{"compound": "orthorhombic ordered Ta2.5Nb0.5S2", "space_group": "Cmmm", "method": "r²SCAN+D3(BJ)", "density [g/cm³]": 10.90, "mean distance to the nearest neighbour [Å]": 2.569, "lattice constant a [Å]": 4.679, "lattice constant b [Å]": 15.67, "lattice constant c [Å]": 4.679, "mean distance from Nb to its 8 nearest neighbours [Å]": 2.794}
{"compound": "tetragonal CrNW", "space_group": "P4/nmm", "method": "DFT-r2SCAN", "density [g/cm³]": 13.04, "mean distance to the nearest neighbour [Å]": 2.068, "lattice constant a [Å]": 2.951, "lattice constant c [Å]": 7.306, "mean distance from the W site to its 5 nearest neighbours [Å]": 2.156}
{"compound": "orthorhombic CuIn", "space_group": "Cmcm", "method": "DFT-r2SCAN", "density [g/cm³]": 8.475, "mean distance to the nearest neighbour [Å]": 2.613, "lattice constant c [Å]": 4.167, "mean distance from the In site to its 7 nearest neighbours [Å]": 2.781}
{"compound": "orthorhombic AgInSb2", "space_group": "Pmm2", "method": "DFT-r2SCAN", "density [g/cm³]": 7.915, "mean distance to the nearest neighbour [Å]": 3.097, "lattice constant a [Å]": 3.220, "lattice constant b [Å]": 3.501, "lattice constant c [Å]": 8.676, "mean distance from the Sb site to its first shell of neighbours [Å]": 3.409}
{"compound": "tetragonal ordered Hg0.8Zn0.2S", "space_group": "I-4m2", "method": "DFT-r2SCAN", "density [g/cm³]": 6.938, "mean distance to the nearest neighbour [Å]": 2.502, "lattice constant a [Å]": 4.088, "lattice constant c [Å]": 29.45, "mean distance from the Hg site to its 4 nearest neighbours [Å]": 2.559}
{"compound": "orthorhombic Ca2Mg4Pd3Pt", "space_group": "Amm2", "method": "DFT-r2SCAN", "density [g/cm³]": 5.544, "mean distance to the nearest neighbour [Å]": 2.754, "lattice constant a [Å]": 5.911, "lattice constant b [Å]": 5.910, "lattice constant c [Å]": 11.86, "mean distance from Pt to its 5 nearest neighbours [Å]": 2.650}
{"compound": "La2H2ClI3", "space_group": "P3m1", "method": "HSE06+D3", "density [g/cm³]": 5.048, "mean distance to the nearest neighbour [Å]": 2.784, "lattice constant a [Å]": 4.167, "lattice constant c [Å]": 15.23, "mean distance from the La site to its 3 nearest neighbours [Å]": 2.406}
{"compound": "trigonal AlB2P2Sb", "space_group": "P3m1", "method": "DFT-r2SCAN", "density [g/cm³]": 3.825, "mean distance to the nearest neighbour [Å]": 2.129, "lattice constant a [Å]": 3.604, "lattice constant c [Å]": 8.968, "mean distance from the Al site to its 4 nearest neighbours [Å]": 2.305}